DFT results

crystal  theory  remark  r(F···Si) of the scissile bond in the transition structure [Å]  magnitude of the imaginary frequency at the transition state in the rigid-slab approximation [cm-1]  net Bader charge of the adsorbate at the transition state [e]  zero-point energy correction to the forward activation energy [eV]
surface reaction SiClF_ads → SiCl_ads + F_ads on Ti5Si3(0001), Si/Ti termination  rev-vdW-DF2  the program warned about an electronic state; the barrier may be too low, as DFT didn't follow the whole path  2.50  109  -1.17  -0.02